Calculated properties

- a-InGaZnO4, reaction Zn-O + H2 → Zn-H + H-O of one molecule with one Zn-O bond, local environment of one typical 1.99 Å bond: 4 O around the attacked Zn, 3 Zn and 1 In around the departing O, with angles of 107°, 108° and 126° to the bond at the latter: r2SCAN+rVV10 (remark: a learned potential made the glass) zero-point vibrational energy correction for the pre-reactive complex with respect to the separated molecule and glass 0.18 eV
- OSG network (SiCOH) of composition Si30C10O55H30 with a third as many CH3 groups as silicon atoms, reaction Si-O + H2S → Si-SH + H-O of one molecule with one Si-O bond, site selected as typical, Si–O distance 1.6 Å, first shell of 4 O for the attacked Si and 2 Si for the leaving O, Si–O–Si = 145°: r2SCAN+rVV10 (remark: the glass is a bond-switching model) zero-point vibrational energy correction for the pre-reactive complex with respect to the separated molecule and glass 0.06 eV, change in zero-point energy from the isolated gas molecule and empty glass to the transition state 0.05 eV, ZPE(products) − ZPE(free reactant molecule) − ZPE(empty glass) 0.15 eV
- a-HfAl2O5, reaction Hf-O + NH3 → Hf-NH2 + H-O of one molecule with one Hf-O bond, one representative bond of length 2 Å between the attacked Hf (bound to 7 O) and the departing O (bound to 1 Al and 2 Hf, at 103° and 121° to the bond): r2SCAN+rVV10 (remark: a learned potential made the glass) zero-point vibrational energy correction for the pre-reactive complex with respect to the separated molecule and glass 0.19 eV
- hydrogenated amorphous silicon carbide (SiC:H) with 42% H (modelled as Si40C44H60), reaction Si-H + H2S → Si-SH + H2 of one molecule with one Si-H bond, at one 1.5 Å bond picked for a low transition state, with the attacked Si bonded to 1 H and 3 C, and the leaving H to 1 Si: r2SCAN+rVV10 (remark: the glass is a bond-switching model) zero-point vibrational energy correction for the pre-reactive complex with respect to the separated molecule and glass 0.07 eV, change in zero-point energy from the isolated gas molecule and empty glass to the transition state -0.02 eV, ZPE correction to the reaction energy (relative to the free gas and the empty glass, by-product removed to the gas phase) -0.10 eV